DFT results

MgCl<sub>2</sub> (10-14) surface, reaction Mg* + 2 Cl* + 2 CH4(g) → Mg vacancy + Mg(CH3)2(g) + 2 HCl(g) at a top Mg atom (originally bonded to 5 Cl), 1.56 nm² cell
functional: HSE06-D3(BJ)//r²SCAN+rVV10
remark: r2SCAN+rVV10 missed its lab check on which materials etch
overall reaction energy per atom removed: 8.02 eV

amorphous ternary oxide containing indium and gallium in a mole ratio of 1 to 2, Ga atom (bonded to 5 O; 3.80 Å from the defect) at an O vacancy holding one H (charge -1; as H on metal; the missing O was bonded to 4 Ga; nearest metals Ga at 1.7 Å, Ga at 2.0 Å, Ga at 2.2 Å, Ga at 2.2 Å and Ga at 3.3 Å)
functional: r²SCAN
remark: such values missed their lab check; a learned potential made the glass; it may ionize in a larger cell; metals trap two of the electrons, and in HSE06 such forms are almost never as stable as charge +1
quadrupole coupling C_Q of ⁷¹Ga: -12.0 MHz
field-gradient asymmetry η: 0.84